DD-PBE0 on HSE06 geometries gives the silicon-silicon pair (Si_As–Si_As) in GaAs (charge -1, spin 1/2, about C2v symmetry, nucleus: Ga with 2 Si at 2.43 to 2.44 Å and 2 As at 2.46 Å, 2.43 Å from the atom with the most spin) (remark: probably depends on the cell's size; the isotropic part lacks core polarization) a ⁶⁹Ga isotropic hyperfine coupling of -75.6 MHz and an axial hyperfine coupling constant b of ⁶⁹Ga (with A∥ = a + 2b) of 27.8 MHz. DD-PBE0 on HSE06 geometries predicts that the fluorine-lithium pair (F_O–Li_Ga) in monoclinic Ga₂O₃ (charge +1, spin 1, on the Ga site with 4 O at a mean 1.84 Å and the O site with 3 Ga at a mean 1.91 Å, about Cs symmetry, nucleus: Ga with 6 O at 1.93 to 2.07 Å, 2.01 Å from the atom with the most spin, mean of 2 alike) (remark: the isotropic part lacks core polarization) has a ⁶⁹Ga isotropic hyperfine coupling of -28.3 MHz and an axial hyperfine coupling constant b of ⁶⁹Ga (with A∥ = a + 2b) of -0.28 MHz. DD-PBE0 on HSE06 geometries gives the arsenic-manganese pair (As_N–Mn_Ga) in GaN (charge -1, spin 5/2, about C3v symmetry, nucleus: Ga with 4 N at 1.95 to 1.96 Å, 4.64 Å from the atom with the most spin) (remark: the isotropic part lacks core polarization) a ⁶⁹Ga isotropic hyperfine coupling of 19.4 MHz and an axial hyperfine coupling constant b of ⁶⁹Ga (with A∥ = a + 2b) of 0.99 MHz. r2SCAN on HSE06 geometries predicts that Zr on Ga's site in zinc-blende GaP [F-43m] (charge -1, spin 1, about Td symmetry, nucleus: Ga with 4 P at 2.36 Å, 6.69 Å from the atom with the most spin, mean of 12 alike) (remark: the isotropic part lacks core polarization; in a test radical the isotropic part was over 25% off the all-electron value) has a ⁶⁹Ga isotropic hyperfine coupling of 5.34 MHz and an axial hyperfine coupling constant b of ⁶⁹Ga (with A∥ = a + 2b) of 0.08 MHz.